Simulation summary

Crystal & Symmetry & System & Functional & Remark & Result & lab value \\
\hline
GaAlB2N4 & Cm & +3% uniaxial strain along [001] & GGA-PBEsol & - & a-axis lattice constant 10.54 Å; b-axis length 2.810 Å; lattice parameter c 5.165 Å; D_calc 4.308 g/cm^3; mean NN distance 1.670 Å; min. B–1NN distance 1.534 Å & - \\
CuAl2O4 & Fd-3m & on the lattice of CuGa2O4 & GGA-PBEsol & - & DOS near E_F (about ±0.4 eV) 0.503 states/eV per atom; degree of spin polarisation around E_F -70.79 %; Hill shear modulus 55.21 GPa; VRH-averaged elastic modulus E 145.2 GPa; elastic tensor component C11 180.3 GPa; elastic tensor component C12 105.7 GPa & - \\
cesium copper iron fluoride CsCuFeF6 & C2/c & - & PBE+U & - & a-axis lattice constant 10.27 Å; b-axis length 10.79 Å; lattice parameter c 7.237 Å; β (conventional cell) 132.3 degrees & - \\
Mn-Co-Pt-Pd compound MnCo3Pt2Pd2 & Pmmm & - & MACE-MPA-0 (machine-learned potential) & - & ΔE_f -0.07 eV/atom & - \\
lanthanum scandium aluminum oxide La2ScAlO6 & R-3 & +1.6% (0001) biaxial strain & GGA-PBEsol & - & cell volume per atom 12.2 Å^3/atom & - \\
lanthanum ruthenium iron oxide LaRuFe2O6 & R3 & - & GGA-PBE & doubtful & cell volume per atom 11.8 Å^3/atom & - \\
Y-Ga compound YGa2 & P6/mmm & - & GGA-PBE & - & DOS near E_F (about ±0.2 eV) 0.440 states/eV per atom; average v_F 6.258 10⁵ m/s; Hill shear modulus 50.25 GPa; VRH-averaged elastic modulus E 122.4 GPa; elastic tensor component C11 168.1 GPa; elastic tensor component C12 50.25 GPa & - \\
Au3La & Fm-3m & - & GGA-PBE & - & D_calc 13.34 g/cm^3; mean NN distance 3.090 Å; a-axis lattice constant 7.136 Å; Au-site bond length averaged over the 8 nearest neighbours 3.090 Å & - \\
ReSeTe & - & sheet & WC & - & DOS near E_F (about ±0.2 eV) 0.768 states/eV per atom & - \\
ordered Ba0.5Sr0.5TiO3 & P4/mmm & - & LDA & - & theoretical band-gap energy 1.77 eV & Ba0.5Sr0.5TiO3 (alloy, Pm-3m): optical gap = 3.05 eV (film, spin-coated at 5500 rpm on Si, annealed at 850 C, Tauc plot from reflectance) \\
Cd2 Pb1 Sn1 Te8 Zn4 & Pm & -1.2% (010) biaxial strain & GGA-PBE & - & theoretical direct band gap 1.287 eV & - \\
niobium tin sulfide NbSn2S6 & P-3m1 & 6 GPa & LDA & - & min. optical phonon freq. at Γ (imag. as negative) 48.84 cm⁻¹ & - \\